1. MgCdSi2P4 (I-4): the study of doping limits (r²SCAN, against HSE06's band edges) CBM energy minus n-type Fermi-level pinning energy -0.207 eV, p-type doping limit above the VBM 0.25 eV
2. RbCN3H4 (Pnma): the study of doping limits (r²SCAN+rVV10, against HSE06's band edges) CBM energy minus n-type Fermi-level pinning energy 2.25 eV
3. Al4SnSb2Te (I-42m): the study of doping limits (r²SCAN, against HSE06's band edges) CBM energy minus n-type Fermi-level pinning energy 0.78 eV, p-type doping limit above the VBM 0.72 eV
4. Cu2HgIn2S5 (Cm): the study of doping limits (r²SCAN, against HSE06's band edges) CBM energy minus n-type Fermi-level pinning energy 0.06 eV, p-type doping limit above the VBM 0.13 eV, higher of the two doping limits, each measured into the gap from its band edge 0.13 eV
5. In3AsP2 (Cc): the study of doping limits (r²SCAN, against HSE06's band edges) CBM energy minus n-type Fermi-level pinning energy -1.03 eV, p-type doping limit above the VBM -0.48 eV
6. Sr3As4 (Fdd2): the study of doping limits (r²SCAN+rVV10, against HSE06's band edges) CBM energy minus n-type Fermi-level pinning energy -0.53 eV, p-type doping limit above the VBM -0.37 eV
7. CdSO4 (Cmcm): the study of doping limits (r²SCAN, against HSE06's band edges) CBM energy minus n-type Fermi-level pinning energy 0.75 eV, p-type doping limit above the VBM 0.81 eV
8. chalcopyrite CdSiAs2: the study of doping limits (r²SCAN, against HSE06's band edges) CBM energy minus n-type Fermi-level pinning energy 0.03 eV, p-type doping limit above the VBM -0.34 eV